When the (10-10) facet of NiZnGa2 (space group P-3m1) (13.3 Å film) is calculated with DFT (PBEsol), the total density of states (TDOS) at EF is 0.398 states/eV per atom.
We ran DFT (PBE) on the (101) facet of tetragonal BaNi2As2 (11.6 Å film) (remark: doubtful) and found that its total density of states (TDOS) at EF is 0.691 states/eV per atom.
We ran r²SCAN+SOC on the (010) facet of ZrNb2 (space group Fmmm) (9.9 Å film) (remark: doubtful) and found that its total density of states (TDOS) at EF is 1.476 states/eV per atom.
When a nanosheet of TaS2 (space group R-3m) (5 layers) is calculated with LDA (VWN), the total density of states (TDOS) at EF is 0.498 states/eV per atom.
We ran DFT (LDA) on NbSnSeS3 (space group Pm) and found that its total density of states (TDOS) at EF is 0.463 states/eV per atom.
When the (111) facet of bcc W (21.1 Å film) is calculated with DFT (PBE), the total density of states (TDOS) at EF is 0.386 states/eV per atom.
We ran DFT (PBEsol) on the (010) facet of NiSi (space group Pmmn) (6.5 Å film) and found that its total density of states (TDOS) at EF is 0.322 states/eV per atom.